Computed values

We ran DD-PBE0 on HSE06 geometries on a vacancy of O in rutile TiO2 [P42/mnm] (charge 0, spin 1, about C1 symmetry, nucleus: O with 3 Ti at 1.87 to 2.03 Å, 2.03 Å from the atom with the most spin, the lower in isotropic coupling's size of 2 such) (remark: the sign means little, as η is near 1) and found that its quadrupole coupling eQVzz/h of ¹⁷O is -1.21 MHz. We ran collision-limit rate theory on ωB97M-V//ωB97X-D3(BJ) on the gas-phase ligand exchange Al(CH3CH(CH3)O)(CH3)2 + Zn(C2H5)2 → Al(CH3CH(CH3)O)(C2H5)(CH3) + Zn(C2H5)(CH3) (remark: not checked against measurements; no saddle was found, and the real rate may be far lower) and found that its log10 of an upper bound on the reaction probability per collision (100 °C, high-pressure limit) is -0.2, its log10 of an upper bound on the reaction probability per collision (200 °C, high-pressure limit) is -0.2, its log10 of an upper bound on the reaction probability per collision (300 °C, high-pressure limit) is -0.2 and its log10 of an upper bound on the reaction probability per collision (400 °C, high-pressure limit) is -0.3. We ran harmonic transition-state theory on optB88-vdW//rev-vdW-DF2 on the reaction Al(C2H5)(Cp)* → Al(C2H5)* + (Cp)* on Al-terminated Al3Ta(110) (remark: the same calculation in rev-vdW-DF2 missed its lab check on barriers; the saddle has no imaginary mode on a rigid slab) and found that its log10 of the forward rate constant in s⁻¹ (200 °C) is 9.8, its log10 of the forward rate constant in s⁻¹ (300 °C) is 10.3, its log10 of the forward rate constant in s⁻¹ (400 °C) is 10.6 and its log10 of the backward rate constant in s⁻¹ (300 °C, per site at unit coverages) is 10.2. When Hf0.5Zr0.5O2 in the tetragonal P42/nmc phase with 18.8% titanium substitution on the cation sublattice (fully relaxed, single Hf13Zr13Ti6O64 SQS) is calculated with HSE (remark: not checked against measurements; the tetragonal cell is distorted, and is tetragonal only on average; the cell is held, and may deform if free), the mean optical permittivity is 4.67. When V_O in a-In-Ga-Zn-O (In:Ga:Zn = 2:1:3) is calculated with HSE (remark: a learned potential made the glass; not checked against measurements), the standard deviation over samples of the long-range migration barrier from the deepest site (charge +2) is 0.26 eV. We ran r²SCAN on zinc monoxide (ZnO) [No. 186] (hexagonal wurtzite, shear plane (11-20), shear direction [0001], cell otherwise free to deform) (remark: past the first instability in r2SCAN) and found that its stiffness of the softest long-wavelength acoustic wave (at 28% shear strain) is -1.7 GPa. When a C atom (bonded to H, 2 C and Al; one of 3 alike) of gaseous triisopropylaluminium (Al(iPr)3) (isolated molecular species) is calculated with r2SCAN on r2SCAN+rVV10 geometries, the Bader charge of C (ground state) is -0.58 e and the Bader charge of C (with the core hole, counting its charge) is -1.28 e. We ran r2SCAN on r2SCAN+rVV10 geometries on a surface Mo atom (bonded to 2 O and 10 Mo, and to C of the adsorbate; 1.1 Å below the adsorbate-free surface's top heavy atom) beside intact adsorbed RuCpEt(CO)2 on O-covered Mo(110) (0.50 ML, threefold sites, 2×1) (adsorbed at a surface density of 0.89 × 10¹⁴ per cm²) and found that its Bader charge of Mo (ground state) is 0.68 e and its Bader charge of Mo (with the core hole, counting its charge) is 0.22 e.